[HSE] trigonal InAl3PAs3 [P3m1, trigonal], neutral As vacancy (VAs) (site 2 of 3), relative to the pure elements, supercell of 32 atoms (remark: doubtful: it includes the strain energy of another functional's geometry): formation enthalpy = 4.38 eV
[GGA-PBEsol] rhombohedral Y8NSe3S3 [R-3m, rhombohedral], neutral Y vacancy (VY) (5-fold site), relative to the pure elements, supercell of 30 atoms: formation enthalpy = 2.02 eV
[HSE06+D3(BJ)] trigonal Hf2PtS4Se2 [P3m1, trigonal], neutral Pt on the Hf site (PtHf) (next to 6 S), relative to the pure elements, supercell of 36 atoms (remark: doubtful: it includes the strain energy of another functional's geometry): formation enthalpy = 5.20 eV
[GGA-PBEsol] trigonal Cs3H2F [P-3m1, trigonal], neutral F vacancy (VF), relative to the pure elements, supercell of 24 atoms: formation enthalpy = 5.82 eV
[HSE] rhombohedral ScFe2SnO6 [R3, rhombohedral], neutral interstitial Sc (Sc_i), relative to the pure elements, supercell of 40 atoms (remark: doubtful: it includes the strain energy of another functional's geometry): formation enthalpy = -2.86 eV
[PET-OMat-S (machine-learned potential)] hexagonal WMo3S4Te4 [P-6m2, hexagonal], neutral Mo vacancy (VMo) (next to 6 Te), relative to the pure elements, supercell of 48 atoms (remark: doubtful: it includes the strain energy of another functional's geometry): formation enthalpy = 2.33 eV
[r²SCAN] Ag2CdP2S6, neutral P on the S site (PS) in a sheet, relative to the pure elements, supercell of 33 atoms: formation enthalpy = 1.96 eV
[HSE] monoclinic Pt3Ag [C2/m, monoclinic], neutral Pt on the Ag site (PtAg), supercell size: 36 atoms, chemical potential limit: Ag-rich (remark: doubtful: it includes the strain energy of another functional's geometry): formation enthalpy = 0.25 eV
[LDA] trigonal Cd2Zn4S3Te3 [P3m1, trigonal], neutral S vacancy (VS) (next to 4 Zn), relative to the pure elements, supercell of 48 atoms (remark: doubtful: it includes the strain energy of another functional's geometry): formation enthalpy = 3.51 eV
[SCAN+rVV10] pyrochlore Hg2Sb2O7, neutral Hg vacancy (VHg), relative to the pure elements, supercell of 44 atoms (remark: doubtful: it includes the strain energy of another functional's geometry): formation enthalpy = 4.06 eV
[HSE] TaWSe3Te [Imm2], neutral Se-on-Te antisite, 24-atom cell, from the pure elements (remark: doubtful: it includes the strain energy of another functional's geometry): formation enthalpy = -0.70 eV
[PET-OMat-S+D3(BJ) (machine-learned potential)] In5As3S3 [Pm], neutral As vacancy (site 2 of 2), 33-atom cell, from the pure elements: formation enthalpy = 1.90 eV
[r²SCAN] Sn5Ge2Si3 [Imm2], neutral Sn-on-Ge antisite (site 2 of 2), 30-atom cell, from the pure elements: formation enthalpy = 0.02 eV
[MACE-MPA-0 (machine-learned potential)] monoclinic Ta2NbWSi8 [P2/m, monoclinic], neutral Nb on the Ta site (NbTa) (site 1 of 2), relative to the pure elements, supercell of 24 atoms: formation enthalpy = -0.20 eV
[PET-OMAD-S (machine-learned potential)] monoclinic Au7AgSn2Sb2 [C2/m, monoclinic], neutral Au vacancy (VAu) (12-fold site), relative to the pure elements, supercell of 24 atoms: formation enthalpy = 0.90 eV
[GGA-PBEsol] cubic MgAgP [F-43m, cubic], neutral Mg vacancy (VMg), relative to the pure elements, supercell of 24 atoms (remark: doubtful): formation enthalpy = 1.90 eV
[LDA] orthorhombic CaSn3Se4 [Cmmm, orthorhombic], neutral Sn vacancy (VSn) (site 2 of 2), relative to the pure elements, supercell of 32 atoms (remark: doubtful: it includes the strain energy of another functional's geometry): formation enthalpy = 1.60 eV
[SevenNet-l3i5 (machine-learned potential)] tetragonal MgIr2In [P4/mmm, tetragonal], neutral In vacancy (VIn), relative to the pure elements, supercell of 32 atoms: formation enthalpy = 3.49 eV
[r²SCAN+D3(BJ)] tetragonal Ag2ZnSiTe4 [I-42m, tetragonal], neutral Ag vacancy (VAg), relative to the pure elements, supercell of 32 atoms: formation enthalpy = 0.24 eV
[PET-MAD-S 1.6 (machine-learned potential)] tetragonal Pd4AuIn3 [P4/mmm, tetragonal], neutral In on the Pd site (InPd) (site 2 of 2), relative to the pure elements, supercell of 32 atoms: formation enthalpy = 1.26 eV
[GGA-PBEsol] Ag4Cu3 [R-3m], neutral Ag vacancy (next to 12 Ag), 28-atom cell, Cu-rich: formation enthalpy = 0.86 eV
[r²SCAN] trigonal V2WMoS8 [P3m1, trigonal], neutral Mo on the vanadium site (Mo_V) (site 1 of 2), relative to the pure elements, supercell of 36 atoms (remark: doubtful: it includes the strain energy of another functional's geometry): formation enthalpy = 0.54 eV
[optB88-vdW] cubic CaAu7 [Fm-3m, cubic], neutral Ca on the Au site (CaAu) (next to 12 Au), supercell size: 32 atoms, chemical potential limit: Ca-rich (remark: doubtful: it includes the strain energy of another functional's geometry): formation enthalpy = -2.62 eV
[optB88-vdW] orthorhombic HgZn5S3Se3 [Pmm2, orthorhombic], neutral Se vacancy (VSe) (site 2 of 3), relative to the pure elements, supercell of 24 atoms (remark: doubtful: it includes the strain energy of another functional's geometry): formation enthalpy = 2.78 eV